Within r2SCAN meta-GGA, the La-Rh-Ga-Sn compound La2Rh4GaSn3 in P-4m2, tetragonal is found to have a formation energy per atom of -0.81 eV/atom.
Within r2SCAN+rVV10, La2Te2S in Cmc21 is found to have a sulfur electric field gradient (V_zz) of -1.80 ×10²¹ V/m², a η_Q(S) of 0.22, a S quadrupolar coupling constant C_Q (absolute value) of 3.03 MHz and a highest-frequency S NQR line of 1.52 MHz.
C17H12BrClN2O in P-1 was studied in r2SCAN+rVV10, where its formation energy per atom equals -0.03 eV/atom.
thallium lead manganese chloride (TlPbMn2Cl8) in P-3, trigonal was studied in r2SCAN+U+rVV10 shifted to the HSE06 gap, where its index of refraction at 589 nm for light polarized perpendicular to the c-axis equals 1.78 and its refractive index n_c at 589 nm equals 1.53.